Au₂AgGa [P4/mmm, #123]
functional: r2SCAN
remark: metallic, and in good metals electrons carry most of the heat
Pugh ratio (K/G): 12.9
speed of longitudinal sound waves: 3.03 km s⁻¹
transverse elastic wave velocity v_t: 0.80 km s⁻¹
average elastic wave velocity v_m: 0.92 km s⁻¹
characteristic Debye temperature Θ: 106 K
lower limit of lattice thermal conductivity: 0.39 W/mK

NaNiTc2O8 [C2/m]
functional: r2SCAN
site-averaged Ni spin moment (incl. induced contributions): 1 μB

Ca₃Pd₅Ga₂ [P4/mbm, #127]
functional: r2SCAN
mean atoms-in-molecules (AIM) charge on Ca: 1.38 e
mean atoms-in-molecules (AIM) charge on Pd: -0.92 e
mean atoms-in-molecules (AIM) charge on Ga: 0.23 e

SrFe₂O(BO₃)₂ [R32, #155]
functional: r2SCAN+U shifted to the HSE06 gap
direct optical absorption onset E_onset at 1 μm⁻¹: 4.57 eV
computed E_onset − E_g: 0.01 eV
direct optical absorption onset E_onset at 10 μm⁻¹: 4.72 eV
direct optical absorption coefficient α at λ = 589 nm: 0.00 per μm
maximum theoretical PV efficiency for a 0.5-micrometer-thick absorber (direct absorption only): 0.0 %